First-principles data

chlorine-terminated m-HfO₂(1̄11) with a Cl surface density of 9.2 nm⁻², reaction Hf(HCOO)4* → Hf vacancy + Hf(HCOO)4(g) at a top Hf atom (originally bonded to 4 O and 3 Cl), 1.31 nm² cell; r2SCAN+rVV10 (remark: not checked against measurements; includes the strain of a crowded layer; may include a rearrangement of the surface); energy cost of releasing the etch product from the surface into the gas phase 4.19 eV
cubic diamond (C), complex formed by a substitutional As impurity and an interstitial H atom, in its lowest form at each charge; DD-r2SCAN; relaxation volume in charge state 0 14.0 Å^3; biaxial strain coefficient of the formation energy, (001) plane, tensile strain positive, charge state q = 0 -733 meV/%; minimum ∂E_form/∂ε over orientations, uniaxial tension along [110] with lateral relaxation, charge state 0 -414 meV/%; maximum ∂E_form/∂ε over orientations, uniaxial tension along [110] with lateral relaxation, charge state 0 -312 meV/%